Calculations on Mn on Zr's site in monoclinic ZrO2 [P21/c] (in its lowest form at each charge) with HSE06 hybrid DFT (remark: the supercell may bias an open shell's anisotropy; not checked against measurements) yield a change in formation energy at a hydrostatic volume change of -1.5% (charge -1, Fermi level at the valence band top) of -7 meV, a change in formation energy at a hydrostatic volume change of +1.5% (charge -1, Fermi level at the valence band top) of 21 meV, a change in formation energy at -2% biaxial strain in the (001) plane (charge -1, Fermi level at the valence band top) of -43 meV, a change in formation energy at +2% biaxial strain in the (001) plane (charge -1, Fermi level at the valence band top) of -1 meV, a change in formation energy at -1% strain under uniaxial stress along [100] (charge -1, Fermi level at the valence band top) of 33 meV and a change in formation energy at +1% strain under uniaxial stress along [100] (charge -1, Fermi level at the valence band top) of -32 meV.

With r2SCAN+rVV10, we obtain for atomic O adsorbed on GaAs(100)-(2×2), ending in As-S pairs (coverage 0.78 per nm²) (remark: not checked against measurements; a bond of the surface opens) an adsorption energy (negative if bound) of -4.98 eV and an adsorption energy (against half a free O2 molecule) of -2.15 eV.